First-principles data

* film of InSiTe$_3$(0001) on hexagonal MoTe$_2$(0001): r2SCAN+rVV10 with HSE06 band edges ΔE$_v$ (InSiTe$_3$ relative to MoTe$_2$) -0.30 eV, ΔE$_c$ (InSiTe$_3$ relative to MoTe$_2$) -0.63 eV
* film of NiO(100) on GaSb(100): r2SCAN+rVV10 with HSE06 band edges ΔE$_v$ (NiO relative to GaSb) -2.45 eV, ΔE$_c$ (NiO relative to GaSb) 1.57 eV
* F-43m InP(110) on P21 Te2O5(001): r2SCAN+rVV10 with HSE06 band edges ΔE$_v$ (InP relative to Te$_2$O$_5$) 2.00 eV, ΔE$_c$ (InP relative to Te$_2$O$_5$) 0.05 eV
* film of TbN(100) on La$_2$SiO$_5$(100): r2SCAN+rVV10 with HSE06 band edges (remark: 4f levels left out) ΔE$_v$ (TbN relative to La$_2$SiO$_5$) 3.22 eV, ΔE$_c$ (TbN relative to La$_2$SiO$_5$) -2.29 eV
* F-43m AlAs(110) on P-4m2 InGaP2(112) [zincblende (110)]: r2SCAN+rVV10 with dielectric-dependent hybrid r2SCAN band edges (remark: not checked against measurements) ΔE$_v$ (AlAs relative to InGaP$_2$) -0.26 eV, ΔE$_c$ (AlAs relative to InGaP$_2$) 0.08 eV
* film of CaGa$_4$O$_7$(100) on FeF$_2$(101): r2SCAN+rVV10 with HSE06 band edges ΔE$_v$ (CaGa$_4$O$_7$ relative to FeF$_2$) -2.32 eV, ΔE$_c$ (CaGa$_4$O$_7$ relative to FeF$_2$) -1.54 eV
* film of InAs(110) on SiB$_3$(010): r2SCAN+rVV10 with HSE06 band edges ΔE$_v$ (InAs relative to SiB$_3$) 0.47 eV, ΔE$_c$ (InAs relative to SiB$_3$) -1.42 eV
* Fd-3m Ge(111) on P63/mmc Sc2O2S(0001): r2SCAN+rVV10 with HSE06 band edges ΔE$_v$ (Ge relative to Sc$_2$O$_2$S) 2.03 eV, ΔE$_c$ (Ge relative to Sc$_2$O$_2$S) -0.54 eV
* film of Ga$_2$AsP(100) [zincblende (110)] on MoO$_3$(100): r2SCAN+rVV10 with HSE06 band edges ΔE$_v$ (Ga$_2$AsP relative to MoO$_3$) 2.94 eV, ΔE$_c$ (Ga$_2$AsP relative to MoO$_3$) 1.50 eV
* film of ZnSnSb$_2$(100) on HgCdTe$_2$(001) [zincblende (100)]: HSE (remark: not checked against measurements) ΔE$_v$ (ZnSnSb$_2$ relative to HgCdTe$_2$) 0.65 eV, ΔE$_c$ (ZnSnSb$_2$ relative to HgCdTe$_2$) 0.56 eV
* C2/c Nb2O5(100) on Immm CsO(011): r2SCAN+rVV10 with HSE06 band edges ΔE$_v$ (Nb$_2$O$_5$ relative to CsO) -3.33 eV, ΔE$_c$ (Nb$_2$O$_5$ relative to CsO) -2.45 eV
* film of Al$_5$C$_3$N(0001) on MgV$_2$O$_6$(001): r2SCAN+rVV10 with HSE06 band edges ΔE$_v$ (Al$_5$C$_3$N relative to MgV$_2$O$_6$) 2.71 eV, ΔE$_c$ (Al$_5$C$_3$N relative to MgV$_2$O$_6$) 1.03 eV